DFT results

organosilicate glass (SiCOH) with one methyl group to three Si (modelled as Si30C10O55H30), one CO2 molecule, at one cell's lowest site, centred 2.87 Å from the nearest atom of the undisturbed glass, closest contact O to H 2.83 Å, at rest by r2SCAN+rVV10 (remark: the glass is a bond-switching model) -> net AIM charge on the molecule -0.02 e, r_max (longest bond in the molecule) 1.170 Å, maximum atomic displacement of the glass 0.19 Å, distortion energy of the glass matrix 0.02 eV
SiO2 glass of ordinary density modelled by the bond-switching method, one N2 molecule, saddle point at a single cell's diffusion bottleneck, in an Si10O10 ring, centered 2.62 Å from the closest atom of the guest-free glass, closest contact d(N–O) = 2.61 Å by r2SCAN+rVV10 (remark: the glass is a bond-switching model) -> net AIM charge on the molecule -0.02 e, length of the intramolecular bond (r_intra) 1.112 Å, maximum atomic displacement of the glass 0.16 Å, distortion energy of the glass matrix 0.11 eV
threefold-coordinated (sp²) amorphous BN, one NH3 molecule, saddle point at a single cell's diffusion bottleneck, in an B6N6 ring, centered 1.88 Å from the closest atom of the guest-free glass, closest contact d(H–N) = 1.82 Å by r2SCAN+rVV10 (remark: the glass is a bond-switching model; for the intact gas, which may also react with the glass; a lower path may be missing) -> net AIM charge on the molecule 0.07 e, r_max (longest bond in the molecule) 1.015 Å, maximum atomic displacement of the glass 0.49 Å, distortion energy of the glass matrix 1.66 eV
hydrogenated amorphous carbon with 36 atomic percent hydrogen (simulated as C96H54), one CH4 molecule, saddle-point configuration at the limiting constriction of one cell, centered 1.52 Å from the nearest atom of the unperturbed glass matrix, minimum contact distance 1.38 Å (H to H) by r2SCAN+rVV10 (remark: the glass is a bond-switching model) -> net AIM charge on the molecule -0.02 e, r_max (longest bond in the molecule) 1.083 Å, maximum atomic displacement of the glass 0.85 Å, distortion energy of the glass matrix 0.97 eV
amorphous Si28B24N54C8H10 cell representing SiBCN with 8 at.% H, one H2 molecule, static geometry at the minimum-energy site of one simulation cell, centre 2.53 Å from the closest atom of the guest-free glass, closest contact H···H = 2.51 Å by r2SCAN+rVV10 (remark: the glass is a bond-switching model; for the intact gas, which may also react with the glass) -> net AIM charge on the molecule 0.00 e, length of the intramolecular bond (r_intra) 0.748 Å, maximum atomic displacement of the glass 0.02 Å, distortion energy of the glass matrix 0.00 eV
amorphous Si40O40N18C10H14 cell representing SiOCN with 11 at.% H, one HCl molecule, most stable site in a single supercell, center 3.17 Å from the nearest unperturbed host atom, shortest guest–host distance d(H–N) = 1.87 Å, static by r2SCAN+rVV10 (remark: the glass is a bond-switching model; for the intact gas, which may also react with the glass) -> net AIM charge on the molecule -0.05 e, length of the intramolecular bond (r_intra) 1.324 Å, maximum atomic displacement of the glass 0.42 Å, distortion energy of the glass matrix 0.04 eV
borophosphosilicate glass with three B and two P to 14 Si (modelled as Si28B6P4O75), one CO molecule, at one cell's lowest site, centred 3.05 Å from the nearest atom of the undisturbed glass, closest contact C to B 2.91 Å, at rest by r2SCAN+rVV10 (remark: the glass is a bond-switching model) -> net AIM charge on the molecule 0.00 e, length of the intramolecular bond (r_intra) 1.136 Å, maximum atomic displacement of the glass 0.10 Å, distortion energy of the glass matrix 0.01 eV
amorphous-phase Al2O3, one H2O molecule, saddle point at a single cell's diffusion bottleneck, whose center is 1.7 Å from the closest atom of the guest-free glass, closest contact d(H–O) = 1.87 Å by r2SCAN+rVV10 (remark: a learned potential made the glass; for the intact gas, which may also react with the glass; the gas reacts beyond the saddle; a lower path may be missing) -> net AIM charge on the molecule -0.10 e, r_max (longest bond in the molecule) 0.996 Å, maximum atomic displacement of the glass 0.66 Å, distortion energy of the glass matrix 1.24 eV
phosphosilicate glass with one P to eight Si (modelled as Si32P4O74), one HCl molecule, at one cell's lowest site, centred 2.96 Å from the nearest atom of the undisturbed glass, closest contact H to O 1.76 Å, at rest by r2SCAN+rVV10 (remark: the glass is a bond-switching model; for the intact gas, which may also react with the glass) -> net AIM charge on the molecule -0.03 e, length of the intramolecular bond (r_intra) 1.323 Å, maximum atomic displacement of the glass 0.69 Å, distortion energy of the glass matrix 0.10 eV
Si32C16O48H32 model of organosilicate glass (SiCOH) in which one bridge in four is CH2, one H2 molecule, transition state at the bottleneck of one cell, ring of 8 Si, 2 C and 6 O atoms, centered 1.54 Å from the nearest atom of the unperturbed glass, shortest contact H–H 2.17 Å by r2SCAN+rVV10 (remark: the glass is a bond-switching model; the top is approximate, as no saddle converged) -> net AIM charge on the molecule 0.01 e, length of the intramolecular bond (r_intra) 0.741 Å, maximum atomic displacement of the glass 0.97 Å, distortion energy of the glass matrix 0.15 eV
OSG (SiCOH) with two methyl groups per three Si atoms (modeled as Si27C18O45H54), one HCl molecule, saddle point at a single cell's diffusion bottleneck, whose center is 1.64 Å from the closest atom of the guest-free glass, closest contact d(H–O) = 1.78 Å by r2SCAN+rVV10 (remark: the glass is a bond-switching model; what the saddle joins is unconfirmed; one of the path's saddles is unconfirmed, so the barrier may be too low; a lower path may be missing; the top is approximate, as no saddle converged) -> net AIM charge on the molecule -0.02 e, length of the intramolecular bond (r_intra) 1.307 Å, maximum atomic displacement of the glass 1.52 Å, distortion energy of the glass matrix 0.40 eV
organosilica glass (SiCOH) with equimolar CH3 and Si (model composition Si22C22O33H66), one H2O molecule, most stable site in a single supercell, center 2.72 Å from the nearest unperturbed host atom, shortest guest–host distance d(H–O) = 2.14 Å, static by r2SCAN+rVV10 (remark: the glass is a bond-switching model) -> net AIM charge on the molecule -0.02 e, r_max (longest bond in the molecule) 0.972 Å, maximum atomic displacement of the glass 0.26 Å, distortion energy of the glass matrix 0.04 eV
fluorosilicate glass (SiOF) with 7% F (modelled as Si36F8O68), one HCl molecule, at one cell's lowest site, centred 3.12 Å from the nearest atom of the undisturbed glass, closest contact H to F 2.01 Å, at rest by r2SCAN+rVV10 (remark: the glass is a bond-switching model) -> net AIM charge on the molecule 0.02 e, length of the intramolecular bond (r_intra) 1.286 Å, maximum atomic displacement of the glass 0.09 Å, distortion energy of the glass matrix 0.03 eV
amorphous-phase TiO2, one H2 molecule, most stable site in a single supercell, center 2.29 Å from the nearest unperturbed host atom, shortest guest–host distance d(H–O) = 2.23 Å, static by r2SCAN+rVV10 (remark: a learned potential made the glass) -> net AIM charge on the molecule -0.02 e, length of the intramolecular bond (r_intra) 0.744 Å, maximum atomic displacement of the glass 0.14 Å, distortion energy of the glass matrix 0.05 eV
amorphous Si4O5N2, one Cl2 molecule, at one cell's bottleneck, in a ring of 8 Si, 4 N and 4 O atoms, centred 1.91 Å from the nearest atom of the undisturbed glass, closest contact Cl to O 2.50 Å, at the transition state by r2SCAN+rVV10 (remark: a learned potential made the glass; for the intact gas, which may also react with the glass) -> net AIM charge on the molecule 0.00 e, length of the intramolecular bond (r_intra) 1.971 Å, maximum atomic displacement of the glass 0.69 Å, distortion energy of the glass matrix 2.11 eV
hydrogenated amorphous silicon carbide (SiC:H) with 42% H (modelled as Si40C44H60), one N2 molecule, at one cell's bottleneck, centred 1.63 Å from the nearest atom of the undisturbed glass, closest contact N to H 2.06 Å, at the transition state by r2SCAN+rVV10 (remark: the glass is a bond-switching model; the top is approximate, as no saddle converged) -> net AIM charge on the molecule -0.07 e, length of the intramolecular bond (r_intra) 1.112 Å, maximum atomic displacement of the glass 0.88 Å, distortion energy of the glass matrix 0.45 eV
SiO2 (amorphous, Si:OH = 6:1, model formula Si36O75H6), one NH3 molecule, most stable site in a single supercell, center 2.52 Å from the nearest unperturbed host atom, shortest guest–host distance d(N–H) = 1.65 Å, static by r2SCAN+rVV10 (remark: the glass is a bond-switching model) -> net AIM charge on the molecule 0.06 e, r_max (longest bond in the molecule) 1.020 Å, maximum atomic displacement of the glass 1.13 Å, distortion energy of the glass matrix 0.26 eV
hydrogenated amorphous silicon nitride (SiN:H) with 20% H (modelled as Si44N62H26), one CH4 molecule, at one cell's lowest site, centred 2.1 Å from the nearest atom of the undisturbed glass, closest contact H to H 1.76 Å, at rest by r2SCAN+rVV10 (remark: the glass is a bond-switching model) -> net AIM charge on the molecule -0.01 e, r_max (longest bond in the molecule) 1.090 Å, maximum atomic displacement of the glass 0.23 Å, distortion energy of the glass matrix 0.15 eV